{"formula": "Si monovacancy near the interface between HfO2 and Si(001)", "case": "8.5 Å into the Si from interface 2, the lower (001) face of Si against HfO2, at a site bonded to 4 Si", "xc": "r²SCAN", "remark": "one site in one model; shallow levels aren't counted; a nearby site is lower; a lower state of another sort isn't counted", "ground-state charge state in the p-type limit (E_F at the Si VBM) [e]": 1, "stable charge state at the Si CBM [e]": -1}
{"formula": "Ti on Si's site with added H near the interface of Si4O5N2 on Si(001)", "case": "3.1 Å into the Si from interface 1", "xc": "r²SCAN", "remark": "one site in one model; shallow levels aren't counted; the passivant doesn't stay bonded at the defect; includes a wider rearrangement of the stack", "ground-state charge state in the p-type limit (E_F at the Si VBM) [e]": 1, "stable charge state at the Si CBM [e]": -1}
{"formula": "P_Si + H near the Si2N2O/Si(001) interface", "case": "3.5 angstroms inside the silicon from interface 1", "xc": "TASK", "remark": "one site in one model; shallow levels aren't counted", "ground-state charge state in the p-type limit (E_F at the Si VBM) [e]": 2, "stable charge state at the Si CBM [e]": 1}
{"formula": "interstitial H near the interface of HfSiO4 on Si(001)", "case": "3.7 Å into the Si from interface 1, the upper (001) face of Si against HfSiO4, bonded to 2 Si at charge +1, bonded to 1 Si at charge -1", "xc": "HSE", "remark": "one site in one model; shallow levels aren't counted; its depth differs with its charge", "ground-state charge state in the p-type limit (E_F at the Si VBM) [e]": 1, "stable charge state at the Si CBM [e]": -1}
{"formula": "Si monovacancy near the interface between Al2O3 and Si(001)", "case": "1.8 Å into the Si from interface 2, the lower (001) face of Si against Al2O3, at a site bonded to 4 Si", "xc": "HSE", "remark": "one site in one model; shallow levels aren't counted; a nearby site is lower; a lower state of another sort isn't counted; the defect moves or rebonds away from this site; includes a wider rearrangement of the stack; the carrier is trapped on other atoms nearby", "ground-state charge state in the p-type limit (E_F at the Si VBM) [e]": 0.00, "stable charge state at the Si CBM [e]": -1}
{"formula": "O vacancy near the interface in Hf0.5Zr0.5O2/SiO2/Si(001)", "case": "2.7 Å into the amorphous SiO2 from interface 2, the first interface of SiO2 with Hf0.5Zr0.5O2, at a site bonded to 2 Si", "xc": "HISS", "remark": "one site in one model; shallow levels aren't counted", "ground-state charge state in the p-type limit (E_F at the Si VBM) [e]": 2, "stable charge state at the Si CBM [e]": 0.00}
{"formula": "H interstitial near the SiO2/Si(001) interface (model 2)", "case": "d = 1.1 Å into Si from interface 1, 2-fold Si coordination for q = +1, 1-fold for q = -1", "xc": "HISS", "remark": "one site in one model; shallow levels aren't counted; includes a wider rearrangement of the stack; its depth differs with its charge", "ground-state charge state in the p-type limit (E_F at the Si VBM) [e]": 1, "stable charge state at the Si CBM [e]": -1}